First-principles data

Formula, Method, Remark, "Adsorption energy from the free atom, once it has entered or rearranged the surface [eV]"
single Rh adatom at a close-packed step on vicinal Cu(100), r2SCAN+rVV10, "this method missed its lab check on metal adatoms; one such structure, met by chance", -4.984